Simulation summary

Formula  Symmetry  Theory  MAE per unit volume K (SCF, PBE) [MJ/m³]  MAE per magnetic atom (PBE, self-consistent) [meV]
Cs2FeAuF6  Fm-3m  PBE with spin-orbit coupling, self-consistent  -1.12  -1.229
USbAs  P4/nmm  PBE with spin-orbit coupling, self-consistent  25.87  11.864